Computed values

The (110) surface of Na3BeH5 (I4/mcm) was studied in DFT-r2SCAN, where its γ_surf equals 0.41 J/m2.

hexagonal Sc₂BiAs (#194) was studied in DFT-r2SCAN, where its mean atomic volume equals 23.8 Å3/atom.

Within DFT-HSE06, bcc selenium hexafluoride (#229) is found to have a calculated Eg (direct) of 6.93 eV.

monoclinic BaP₃ (#12) was studied in the RPA on formation and cohesion (on r²SCAN's orbitals), where its atomisation energy per atom within the random phase approximation (RPA) equals 3.77 eV per atom and its RPA energy of formation ΔEf equals -0.81 eV per atom.

the orthorhombic ZrCr₂(010) surface (#63) was studied in DFT-r2SCAN, where its γ_surf equals 1.96 J/m2.

Within DFT-PBEsol, orthorhombic SnGeO₄ (#65) is found to have a mean atomic volume of 10.8 Å3/atom.

tetragonal YPt₂Si₂ (#129) was studied in DFT-r2SCAN, where its mean atomic volume equals 17.1 Å3/atom.

zinc-blende ZnS (F-43m) was studied in derived from G0W0@HSE06, where its G0W0 correction to the HSE06 band gap equals 0.61 eV.